Computed values

Calculations on a freestanding (100)-oriented tetragonal Hf0.5Zr0.5O2 (P42/nmc) thin film with a thickness of 8 cation layers (orientation given in the axes of a 3.6 × 3.6 × 5.2 Å cell, Hf planes alternating with Zr planes, 1 HF per surface, in-plane cell area 37 Å²) with PBEsol on r2SCAN+rVV10 geometries (remark: not checked against measurements; the bare film is only metastable; it may have no barrier to the lower form; only metastable) yield an integral adsorption energy per HF, starting from the uncovered film (negative for exothermic uptake) of -2.643 eV.
With r2SCAN+rVV10, we obtain for an unsupported (101) nanosheet comprising 8 cationic layers of orthorhombic Pca21-HfO2 (c as the polar axis, 3 surface oxygen exchanged one-for-one for NH on each side per 36 Å² cell) (remark: not checked against measurements; includes the effect of the field from its faces' net charge; the bare film is only metastable; it may have no barrier to the lower form; only metastable) an energy per O-to-NH exchange on the clean film by reaction with NH3 and loss of H2O (products minus reactants) of 0.926 eV.
Calculations on an unsupported (100) nanosheet comprising 4 cationic layers of orthorhombic Pca21-ZrO2 (top and bottom surfaces each with 2 adsorbed H2O per 26 Å² cell, polar direction c) with r2SCAN+rVV10 (remark: this method missed its lab check; the bare film is only metastable) yield an integral adsorption energy per H2O, starting from the uncovered film (negative for exothermic uptake) of -1.790 eV.